Calculated properties

wurtzite aluminum nitride, Zr_Al–O_N pair, charge +1, spin 1/2, about Cs symmetry, nucleus: Al with 4 N at 1.88 to 1.90 Å, 3.28 Å from the atom with the most spin, mean of 2 alike | DD-PBE0 on HSE06 geometries (remark: the isotropic part lacks core polarization) | ²⁷Al Fermi contact coupling A_iso 3.87 MHz | ²⁷Al anisotropic hyperfine constant b (A∥ = a + 2b) 0.76 MHz